DFT results

CuAu-ordered Ga2SbAs (space group P-4m2) by r2SCAN+D3(BJ) (remark: doubtful: it includes the strain energy of another functional's geometry) => E_mix (ref. GaSb and GaAs, both F-43m) 34.22 meV/atom
Ga4SbAs3 (space group P-43m) by WC => E_mix (ref. GaSb and GaAs, both F-43m) 22.41 meV/atom
ordered GaSb0.75As0.25 (space group No. 215) by SCAN (remark: doubtful: it includes the strain energy of another functional's geometry) => E_mix (ref. GaSb and GaAs, both F-43m) 22.66 meV/atom